DFT results

trigonal C2GeSi5 (P3m1) by DFT-r2SCAN -> density of states N(E) averaged over approximately EF ± 0.2 eV 0.125 states/eV per atom
Ag3In (I4/mmm) by DFT-r2SCAN -> density of states N(E) averaged over approximately EF ± 0.2 eV 0.278 states/eV per atom, average electron speed at the Fermi level 13.44 10⁵ m/s, Drude ħω_p (rms average over x, y and z) 8.732 eV, intraband plasma frequency ωp (E ∥ ab) 8.698 eV, c-axis Drude plasma frequency 8.799 eV, mean ρ0 × λ over crystal directions 9.025 10⁻¹⁶ Ω m²
trigonal W2TaHf2N5 (P3m1), keeping the Ti2TaW2N5 lattice by OFR2 -> density of states N(E) averaged over approximately EF ± 0.2 eV 0.252 states/eV per atom
orthorhombic TaNbB2 (Pmc21) by DFT-PBEsol -> density of states N(E) averaged over approximately EF ± 0.2 eV 0.207 states/eV per atom, Hill-averaged shear modulus GH 217.9 GPa, isotropic Young's modulus in the Voigt–Reuss–Hill (VRH) scheme 522.9 GPa, Poisson's ratio from the Hill-averaged bulk and shear moduli 0.200, polycrystalline longitudinal elastic wave velocity vl 7.275 km s⁻¹, vt (polycrystal) 4.456 km s⁻¹
Ni3S2 (R32) by DFT (LDA) -> density of states N(E) averaged over approximately EF ± 0.2 eV 0.356 states/eV per atom
tetragonal RuIrW2 (P4/mmm) by BEEF-vdW -> density of states N(E) averaged over approximately EF ± 0.2 eV 0.779 states/eV per atom, average electron speed at the Fermi level 5.447 10⁵ m/s, Drude ħω_p (rms average over x, y and z) 7.380 eV, intraband plasma frequency ωp (E ∥ ab) 7.991 eV, c-axis Drude plasma frequency 5.973 eV, mean ρ0 × λ over crystal directions 6.163 10⁻¹⁶ Ω m²
hexagonal Pd6Ge2S (P-62m) by DFT-PBEsol -> density of states N(E) averaged over approximately EF ± 0.2 eV 0.332 states/eV per atom
hexagonal Sc2N (P63mc), +1.2% isotropic strain within the (11-20) plane by DFT-PBEsol -> density of states N(E) averaged over approximately EF ± 0.2 eV 0.847 states/eV per atom, ΔE vs. the undeformed cell 3.209 meV atom⁻¹, mean in-plane normal stress in the tension-positive convention 2.628 GPa